{"compound": "monoclinic zirconia", "space_group": "P21/c", "system": "(F_O–Y_Zr) defect complex, charge -1, spin 1/2, on the O site with 3 Zr at a mean 2.09 Å, about C1 symmetry, nucleus: Zr with 7 O at 2.06 to 2.25 Å, 3.4 Å from the atom with the most spin", "method": "HSE06", "remark": "hardly checked against measurements for such a metal; the orbital term is left out, and may be large; the isotropic part lacks core polarization", "Zr-91 spin-dipolar hyperfine constant A_dip (A∥ = A_iso + 2A_dip) [MHz]": 1.19}